Simulation summary

crystal	symmetry	functional	compression modulus [GPa]
Cs2CdGeTe4	I-42m	r2SCAN+rVV10	19
Hg3ZnS4	P3121	r2SCAN+rVV10	40
calcium cadmium antimonide Ca2CdSb2	#36	r2SCAN+rVV10	38
potassium iron phosphide KFe2P2	#139	DFT (r2SCAN)	41
Co4Be17Al3	P-4m2	DFT (r2SCAN)	159
PbGe5O12	#3	DFT (r2SCAN)	230
titanium molybdenum carbide TiMo2C3	#164	DFT (r2SCAN)	318
Ba8Fe7GaSi4O28	P2	r2SCAN+U	87
magnesium vanadium oxide MgV2O4	#88	r2SCAN+U	177
MgNiAl2	Cmcm	DFT (r2SCAN)	94
TlIn3S3	Pnnm	r2SCAN+rVV10	37
Cr3ReB8	Pm	DFT (r2SCAN)	311
Mg3TeO6	#148	DFT (r2SCAN)	137
hafnium zirconium oxide HfZr2O3	#189	DFT (r2SCAN)	216
scandium selenide ScSe	#194	DFT (PBEsol)	91
Ge4SiO4Se6	#82	DFT (r2SCAN)	12
potassium rhodium zinc arsenide K2Rh2Zn4As5	#139	DFT (r2SCAN)	44
CuB3SeS3	C2/m	DFT (r2SCAN)	85
Cs2Rb2Te3S3	#1	r2SCAN+rVV10	17
potassium sodium tin germanide K7NaSn2Ge6	#205	DFT (r2SCAN)	15
Nb4CoNi intermetallic	#124	DFT (r2SCAN)	205
Sn2GeTe3	#156	r2SCAN+rVV10	36
zinc iron sulfide ZnFe2S3	#36	DFT (r2SCAN)	70
Sr2PH	#14	r2SCAN+rVV10	41
rubidium niobium indium phosphide Rb4NbInP4	#23	DFT (r2SCAN)	24
PaAu2Sn	I4/mmm	DFT (r2SCAN)	112
TiPt8 intermetallic	#139	DFT (r2SCAN)	266
lead hafnium tin oxide Pb4HfSn3O12	#146	r2SCAN+rVV10	48
hafnium titanium boride HfTi2B6	#166	r2SCAN+rVV10	260
rhodium germanide Rh3Ge2	#164	DFT (PBEsol)	202
W2AsTe4	#164	r2SCAN+rVV10	38
eringaite (Ca3Sc2Si3O12)	-	DFT (r2SCAN)	144